DFT results

Compound & Space group & System & Theory & Remark & Result & expt. \\
\hline
orthorhombic VTi$_{2}$ZrN$_{4}$ & No. 22 & neutral Ti monovacancy (site 2 of 2), 32-atom supercell & HSE06 & doubtful & net magnetic moment of the simulation cell (spin only) 1.377 μ_B; largest atomic spin magnetic moment 2.173 μ_B & - \\
double perovskite OsCoSr$_{2}$O$_{6}$ & No. 87 & neutral Co monovacancy, 40-atom supercell & r²SCAN & - & average outward breathing displacement of the defect's nearest neighbours 0.133 Å; greatest distance moved by any host atom 0.158 Å & - \\
tetragonal PdPt$_{4}$Ru & No. 123 & - & r2SCAN+D3(BJ) & - & formation energy per atom -0.03 eV atom⁻¹ & - \\
trigonal Cu$_{2}$ScCaGe$_{2}$ & No. 164 & (11$\bar{2}$0)-oriented surface, 8.4 Å thick & LDA & doubtful: it includes the strain energy of another functional's geometry & surface energy per unit area 1.47 J/m² & - \\
tetragonal ZnCuHf$_{4}$ & No. 123 & (110)-oriented surface, 4.5 Å thick & vdW-DF & - & workfunction 3.62 eV & - \\
chalcopyrite GaInSb$_{2}$ & - & (110)-oriented surface, 13.4 Å thick & r²SCAN & - & ionization potential 4.71 eV & - \\
TaNbIn & I4mm & (100) surface, 3.5 Å film & HSE06 & - & electronic DOS in a window of about ±0.2 eV centered on the Fermi energy 0.862 states/eV per atom & - \\
monoclinic VMgI$_{4}$ & No. 10 & free-standing 2D crystal, 2-layer & HSE06+D3 & - & ionization potential 6.34 eV & - \\
orthorhombic B$_{8}$P$_{6}$SbAs & No. 38 & - & r²SCAN & - & formation energy per atom -0.29 eV atom⁻¹ & - \\
tetragonal TiTa$_{2}$C$_{2}$Si & No. 107 & neutral Ti monovacancy, relative to the pure elements, supercell of 30 atoms & r2SCAN+SOC & - & energy of formation 6.46 eV & - \\
Ga6Al4As5P3Sb2 & C2 & - & GGA-PBEsol & - & conduction-band effective mass 0.09 m₀ & - \\
1T-PtS$_{2}$ & No. 164 & substitutional Sb impurity at the S site, 1/18 substitution & BEEF-vdW & doubtful & net magnetic moment of the simulation cell (spin only) 0.400 μ_B; largest atomic spin magnetic moment 0.048 μ_B & - \\
cubic HfSeTe & No. 216 & - & MS2 & doubtful: it includes the strain energy of another functional's geometry & formation energy per atom -1.06 eV atom⁻¹ & - \\
trigonal CaSrSi$_{4}$ & No. 164 & (11$\bar{2}$0)-oriented surface, 7.8 Å thick & GGA-PBEsol & - & workfunction 3.65 eV & - \\
monoclinic Mo$_{2}$Hf$_{2}$C$_{3}$ & No. 12 & (001)-oriented surface, 15.6 Å thick & r2SCAN+rVV10 & - & workfunction 4.05 eV & - \\
orthorhombic CuNi$_{2}$Ti & No. 59 & substitutional Mg impurity at the Ti site, 1/8 substitution & GGA-PBEsol & - & substitution energy 1.34 eV & - \\
rhombohedral Ga$_{2}$CoFe$_{4}$ & No. 166 & substitutional Zn impurity at the Fe site (next to 3 Co, 7 Fe and 4 Ga), 1/16 substitution & r²SCAN & - & substitution energy 0.25 eV & - \\
monoclinic Hg$_{6}$SSe$_{5}$ & No. 8 & neutral Se monovacancy (site 4 of 5), 24-atom supercell & HSEsol & - & computed largest gap near E$_{F}$ 0.513 eV; computed HOMO-LUMO gap 0.513 eV & - \\
monoclinic Sc$_{2}$Fe$_{2}$CSn$_{2}$ & No. 12 & (010)-oriented surface, 6.7 Å thick & vdW-DF & - & magnetic moment per atom 0.56 μ_B/atom & - \\
zinc-blende ZnS & No. 216 & - & r2SCAN-L & - & computed largest gap near E$_{F}$ 2.419 eV; computed HOMO-LUMO gap 2.419 eV & band gap 3.84 eV (β, zincblende) \\
LaO3 & Cmcm & (001) surface, 4.2 Å film & HSE06 & - & computed band gap E$_{g}$ 2.29 eV & - \\
epsilon-SnAg$_{3}$ & No. 59 & (100)-oriented surface, 7.2 Å thick & GGA-PBEsol & - & workfunction 4.52 eV & - \\
ZnWO4 & - & (001) film, about 8 Å thick ({101} on the underlying tetragonal axes) & r²SCAN & - & computed band gap E$_{g}$ 2.45 eV & - \\
SrHOI & P63mc & S substituting for I, 1 in 8 & GGA-PBEsol & doubtful: the moment doesn't fit the electron count, so bands are partly filled on this k-mesh & net magnetic moment of the simulation cell (spin only) 0.898 μ_B; largest atomic spin magnetic moment 0.616 μ_B & - \\